Calculated properties

[DFT-r2SCAN] monolayer MoS2 with F substituting for S at 1.4 per nm², recoil ejection of F from the surface, F sitting 0.27 Å below the top atom, 3-fold coordinated to substrate Mo, kicked straight out along the normal, lateral cell area 1.40 nm², 0 K (remark: on a coarse k-mesh that may miss the band edges): calculated slab Eg before the momentum kick = 0.64 eV
[DFT-r2SCAN] initially bare amorphous HfO2, then modified (added HBr: 0.8 per nm²), recoil ejection of OH from the surface, kick along the outward normal to the group OH as a whole, which has 2 O-Hf bonds to the surface and whose O lies 1.17 Å below the highest atom, 1.19 nm² cell at 0 K (remark: a learned potential made the glass; on a coarse k-mesh that may miss the band edges): calculated slab Eg before the momentum kick = 4.21 eV
[DFT-r2SCAN] H-passivated Si(100)-2×1 (one H on every dimer atom) after an uptake of 3.4 HCl/nm², recoil ejection of H from the surface, H bonded to 1 surface Si atom and 2.10 Å lower than the highest atom, initial velocity along the outward normal, 1.18 nm² supercell, T = 0 K (remark: on a coarse k-mesh that may miss the band edges): calculated slab Eg before the momentum kick = 1.90 eV